r²SCAN molecular dynamics run on moly disulfide (MoS2), lattice S atom given an initial recoil energy, polytype 2H, knock-on atom with 3 bonds to Mo, 150-atom box at 0 K, r2SCAN+rVV10 cell parameters, knock-on direction roughly 3° from [000-1] and 128° away from heading toward a bonded neighbor, Mo atom 4.7 Å ahead lying 0.2 Å off the launch axis, initial kinetic energy 8.29 eV, one simulation finished: elapsed time t at peak PE = 124.3 fs, distance of the primary knock-on atom (PKA) from its initial position when the potential energy is highest = 1.96 Å, Mo–Mo distance of closest approach in the simulation cell = 3.02 Å, Mo–S distance of closest approach in the simulation cell = 2.23 Å, S–S distance of closest approach in the simulation cell = 1.89 Å
r²SCAN molecular dynamics run on MgO (Fm-3m), recoiling Mg atom, bonded to 6 O, 184-atom cell at 0 K, kicked about 3° off [211], 37° from pointing at a bonded neighbour, on a line that passes 1.1 Å from the O atom 3.5 Å ahead, one trajectory after a recoil of 56.3 eV finished: elapsed time t at peak PE = 63.2 fs, distance of the primary knock-on atom (PKA) from its initial position when the potential energy is highest = 3.28 Å, Mg–Mg distance of closest approach in the simulation cell = 1.58 Å, Mg–O distance of closest approach in the simulation cell = 1.20 Å, O–O distance of closest approach in the simulation cell = 1.34 Å
r²SCAN molecular dynamics run on aluminum(III) oxide (Al2O3), lattice Al atom given an initial recoil energy, corundum-type, single 42.8 eV recoil event in a cell of 190 atoms at 0 K, primary knock-on atom bonded to 6 O, launched ~3° off [11-20] and 29° off the vector to a bonded neighbour, aimed to miss the Al atom 4.8 Å ahead by 0.2 Å finished: elapsed time t at peak PE = 31.7 fs, distance of the primary knock-on atom (PKA) from its initial position when the potential energy is highest = 2.41 Å, Al–Al distance of closest approach in the simulation cell = 1.78 Å, Al–O distance of closest approach in the simulation cell = 1.25 Å, O–O distance of closest approach in the simulation cell = 1.73 Å